First-principles data

reaction TaH(NH2)Cp2* → TaHCp2* + NH2* on N-terminated ε-TaN(10-11) / harmonic transition-state theory on rev-vdW-DF2 (remark: this method missed its lab check on barriers; an adsorbate's ring lies on the surface, and has nearly left its metal) / log₁₀ of the forward rate constant kf (s⁻¹) at 200 °C: 2.5 / log₁₀ of the forward rate constant kf (s⁻¹) at 300 °C: 4.5 / log₁₀ of the forward rate constant kf (s⁻¹) at 400 °C: 6.0 / common logarithm of the rate constant of the back reaction in s⁻¹ per site, at 300 °C and unit coverages: -6.9
InF3 surface with (01-12) orientation, reaction In(dmae)3* → In vacancy + In(dmae)3(g) (dmae = 2-dimethylaminoethoxide) at a top In atom (originally bonded to 6 F), 1.17 nm² supercell / rev-vdW-DF2//r²SCAN+rVV10 (remark: not checked against measurements; crowded by its periodic images) / energy required for desorption of the etch product: 4.39 eV
surface reaction SiCl4* → SiCl3* + Cl* on CoSi (100), Co/Si-terminated, carrying 1.9 EtCp per nm² beforehand, supercell area of 1.56 nm² / rev-vdW-DF2 (remark: this method missed its lab check on clean surfaces' barriers; DFT didn't follow the whole path; the clean surface's cell may differ in width) / transition-state destabilization relative to the clean surface, both energies referenced to the gas (positive = less stable): -0.01 eV
GaAs (F-43m) with Al on 3.12% of the Ga sites (6.9×10²⁰ cm⁻³), periodic array of neutral dopants, at the undoped r2SCAN lattice / r2SCAN / mean linear strain ε_lin if the fixed-cell constraint were released: 0.006 % / (Δa/a)/N_dopant: 0.09 Å^3
amorphous gallium zinc oxide with an atomic Ga:Zn ratio of 1:2, O atom (bonded to 1 Ga and 2 Zn; 3.10 Å from the defect) at interstitial H (charge -1; as H on metal; nearest metals Zn at 1.6 Å, Zn at 1.7 Å, Ga at 2.5 Å, Zn at 2.9 Å and Zn at 2.9 Å) / r2SCAN (remark: not checked against measurements; a learned potential made the glass; usually not the lowest form at this charge; includes a lasting rearrangement of the glass; without the cell's charged background, about 0.2 eV higher per unit of positive charge; with the core hole its sign may differ) / O 1s binding energy shift in the initial-state approximation, relative to the O mean in the pristine film: -0.61 eV / initial-state chemical shift of the O 1s XPS binding energy from the same atom's defect-free value: 0.07 eV
Ga_As near the Al2O3/In0.5Ga0.5As(001) heterointerface on the cation-terminated face, site 2.6 Å inside In0.5Ga0.5As from interface 1, where the upper (001) face of In0.5Ga0.5As, terminated by cations, meets Al2O3, with 2 Ga and 2 In nearest neighbours / HSE06 (remark: one site in one model; one charge is only metastable; includes a wider rearrangement of the stack; not converged with the cell's size; this method missed its lab check) / thermodynamic charge-state transition energy (0/-2) measured from the valence band top of amorphous Al2O3: 3.47 eV / E_CBM(a-Al2O3) − ε(0/-2): 1.97 eV
indium phosphide (F-43m), He interstitial at the (111) CTB, rotation twin, q = 0 / r²SCAN (VASP) (remark: not checked against measurements) / minimum segregation energy over the fault sites (E_seg < 0 when bound): -0.171 eV
Si0.5Ge0.5(100)(2×1) surface with one chlorine atom bonded to each end of every dimer, Mo atom (in Cl2MoO2; bonded to 2 O and 2 Cl, and to Cl of the surface) of reacted MoO2Cl2 (turned into Cl3MoO2 (with Cl from the slab, on Si)), adsorption density 0.82 nm⁻² / r²SCAN ΔSCF on r²SCAN+rVV10 geometries (remark: not checked against measurements; one random arrangement of the alloy; other products may be lower; less sure for a transition metal in a compound) / initial-state effect on the Mo 3d5/2 XPS shift from Mo bound to 2 O and 2 Cl in the free MoO2Cl2 molecule: 0.94 eV
clean Pt(111) surface, surface Pt atom (bonded to 9 Pt, and to N of the adsorbate; 0.4 Å above the adsorbate-free surface's top heavy atom; one of 3 alike) beside intact adsorbed HfCp(NMe2)3, adsorption density 0.94 nm⁻² / r²SCAN ΔSCF on r²SCAN+rVV10 geometries (remark: its lab check passed, but had no case like this) / EB(Pt 4f7/2) (EF = 0, calibrated to one experimental line): 71.49 eV / Pt 4f7/2 binding energy shift relative to the substrate peak: 0.42 eV / initial-state term of ΔEB(Pt 4f7/2) relative to the substrate line: 0.29 eV / final-state term of ΔEB(Pt 4f7/2) relative to the substrate peak: 0.13 eV
Al-O bond breaking by HF2⁻(aq) in Al2O3 modeled as an AlF2(H2O)-OAl(OH)2(H2O) cluster, 3 added explicit waters, c(etchant) = 1 mol/L, via initial addition of the new group to the metal / LC-ωPBE-D3(BJ)/SMD//B3LYP-D4 (remark: this method missed its lab check; the change with temperature is unreliable; the metal has fewer neighbors than in many solids, so may react far more easily than its film; the metal may hold too few waters; ωB97M-V's barriers on metals are below measured ones; forms with a further bridge, which can be much lower, were left out) / log10 of the Eyring rate constant per bond (s⁻¹) at 80 °C and 1 M etchant: 7.4
bare Cu(111), C atom (bonded to 2 H, C and Ru) of intact adsorbed RuCpEt(CO)2, coverage 1.14 per nm² / PBEsol ΔSCF on r²SCAN+rVV10 geometries (remark: its lab check passed, but had no case like this) / EB(C 1s) (EF = 0, calibrated to one experimental line): 284.20 eV
HF adsorbed on Al-terminated D023-ZrAl3(110) / detailed balance with unit sticking on RPBE//rev-vdW-DF2 (remark: the same calculation in rev-vdW-DF2 missed its lab check on binding energies; some starts fell apart, so it may be short-lived) / base-10 logarithm of the desorption rate constant in s⁻¹ at 200 °C: 13.7 / base-10 logarithm of the desorption rate constant in s⁻¹ at 300 °C: 13.8 / base-10 logarithm of the desorption rate constant in s⁻¹ at 400 °C: 13.8